Within DFT (r2SCAN), MgWIr2 (Fm-3m) is found to have a shear elastic modulus of 63 GPa and a Young's modulus of 174 GPa. Ca3Al (P63/m) was studied in DFT (r2SCAN), where its shear elastic modulus equals 10 GPa and its Young's modulus equals 27 GPa. BaSnS2 (P21/c) was studied in r²SCAN+rVV10, where its shear elastic modulus equals 17 GPa and its Young's modulus equals 44 GPa. Sc6FeAl2 (Fm-3m) was studied in DFT (r2SCAN), where its shear elastic modulus equals 39 GPa and its Young's modulus equals 96 GPa. Within DFT (r2SCAN), Mn5Ni8Sn3 (R-3m) is found to have a shear elastic modulus of 40 GPa and a Young's modulus of 109 GPa. Au4GeO4 (P42/n) was studied in DFT (r2SCAN), where its shear elastic modulus equals 11 GPa and its Young's modulus equals 32 GPa. Within DFT (r2SCAN), W3B2 (Cmmm) is found to have a shear elastic modulus of 204 GPa and a Young's modulus of 513 GPa. Within DFT-PBEsol, Ti2VPd (P4/mmm) is found to have a shear elastic modulus of 59 GPa and a Young's modulus of 158 GPa.